According to r²SCAN, the (023) surface of Hf3PtN (Cmcm) has a workfunction of 4.04 eV. At the GGA-PBEsol level, the (01-12) surface of Ti3MoGa2 (P-3m1) shows a workfunction of 4.49 eV. At the r²SCAN level, the (103) surface of CaCo2As2 (I4/mmm) shows a workfunction of 4.03 eV. According to r2SCAN+rVV10, the Nb₂AuAl₃(11-22) surface (P6₃/mmc) has a workfunction of 4.40 eV. According to r²SCAN, the Pr₁₂Ni₆Ge(111) surface (Im-3) (spin-restricted) has a workfunction of 2.98 eV. At the r²SCAN level, the (101) surface of YMoC2 (Pnma) shows a workfunction of 2.64 eV. At the r²SCAN level, the Sr₇Pb₃N₂(120) surface (Pmna) shows a workfunction of 2.79 eV. At the r²SCAN level, the ZrPdGe(101) surface (Pnma) shows a workfunction of 3.76 eV. According to r²SCAN, the Y₃CuAl₃Si₂(10-10) surface (P-62m) has a workfunction of 2.88 eV. At the r²SCAN level, the NaIrIn₅(112) surface (P4/mmm) shows a workfunction of 3.97 eV. At the r²SCAN level, the Sc₂ZnN(041) surface (Cmcm) shows a workfunction of 3.83 eV. According to r²SCAN, the Sc₃O₂N(103) surface (Immm) has a workfunction of 2.11 eV.